First-principles data

YBiIrO5 (space group P21/c) by r²SCAN+rVV10 => mean atomic volume 12.8 Å^3/atom